First-principles data

GGA-PBEsol predicts that monoclinic ordered Hf0.5Zr0.5MoN2 (C2, No. 5) has a density of states within about 0.4 eV of the Fermi level of 0.374 states/eV per atom and an energy relative to the Pmm2 order with 46% unlike pairs of -121.0 meV/atom.